DFT results

Crystal, Space group, System, Theory, Remark, "Shortest S–Nb bond length, q = +2 [Å]", Displacement of S from the lattice site in charge state +2 [Å]
α-NbO2, I41/a, "S on O's site, on the 16f site with 3 Nb neighbours at a mean 2.04 Å", r²SCAN, this charge state isn't settled, 2.34, 0.12